compound, space group, case, theory, remark, result
PtCuSbS2, Cmc21, -, PBEsol, -, min. optical phonon freq. at Γ (imag. as negative) 69.44 1/cm
CuPS3, P42/mnm, -, SCAN+rVV10, -, V/N 20.3 Å^3/atom
La3H2FCl6, Cm, -, r²SCAN+D3(BJ), -, V/N 23.2 Å^3/atom
MnCuPtAu, Pmmm, -, HSEsol, -, net magnetic moment μ 0.00 μ_B/atom
SnGeSc2S5, R3m, -, rVV10, -, E_f -1.31 eV atom⁻¹
K2AlTlI6, R3, -, MVS, -, me* 0.54 m_0
Sn6S5Te, C2/m, -, SevenNet-0 (machine-learned potential), -, min. optical phonon freq. at Γ (imag. as negative) -78.07 1/cm
Hf2SnS2Se4, P3m1, -1.5% biaxial strain in the (0001) plane, PET-OMAD-S+D3(BJ) (machine-learned potential), -, min. optical phonon freq. at Γ (imag. as negative) 25.36 1/cm
NiO2F2, P-1, +2.4% uniaxial strain along [010], vdW-DF, -, V/N 12.2 Å^3/atom
MnAlSi, Pnma, -, PBEsol, doubtful, harmonic mean of the directional hole effective masses 1.177 m_0
Mg5Y, P2/m, -, HSE03, -, V/N 24.6 Å^3/atom
Sc2MoC2, C2/c, -, r2SCAN, -, E_f -0.63 eV atom⁻¹
CaLa2Ga3, P4/mmm, -, r2SCAN, -, calculated density 5.612 g/cm^3; mean nearest-neighbour (NN) spacing 3.208 Å; lattice parameter a 3.698 Å; unit-cell parameter c 11.40 Å; avg. NN distance at the Ga site (8 neighbors) 3.234 Å
manganese metasilicate, R-3, +0.8% biaxial strain in the (0001) plane, rigid-ion Morse (force field), -, min. optical phonon freq. at Γ (imag. as negative) 156.8 1/cm
K2Li2PbO4, C2/m, -, PBEsol, -, me* 0.44 m_0
Ni2PtMn, P4/mmm, on the lattice of Ni2PtPd, optB88-vdW, -, net magnetic moment μ 1.24 μ_B/atom
YRu2GeSi, I4mm, +1% biaxial strain in the (001) plane, r²SCAN+SOC, "doubtful: the average over energy may be far from the value at the Fermi level itself, and can even change the other way", mean density of states in a window of roughly ±0.2 eV centred on EF 0.445 states/eV per atom
Ca3InO, Pm-3m, -, PET-OMAD-S (machine-learned potential), -, V/N 22.4 Å^3/atom
Zn3IrAu2, P4/mmm, -, HSE06, -, mean density of states in a window of roughly ±0.2 eV centred on EF 0.192 states/eV per atom; Hill shear modulus 54.60 GPa; Young's modulus (Voigt–Reuss–Hill average) 145.2 GPa; second-order elastic constant C11 215.3 GPa; second-order elastic constant C12 106.8 GPa; second-order elastic constant C13 116.5 GPa
IrAgCu3, Cm, -, HSE06, -, mean density of states in a window of roughly ±0.4 eV centred on EF 0.401 states/eV per atom
silver bismuthate, C2/m, -, r2SCAN, -, bulk modulus K 82 GPa
SnIn, C2/m, on the lattice of AgIn, r²SCAN-L, -, mean density of states in a window of roughly ±0.2 eV centred on EF 0.475 states/eV per atom; Fermi-surface average of vF 14.06 10⁵ m/s
NbRuCuAl, F-43m, -, PBEsol, without LO-TO splitting, top zone-centre optical mode 287 1/cm
BaGa2Se4, Cccm, -, HSE06, -, maximum phonon frequency at Γ (simulation cell) 291.6 1/cm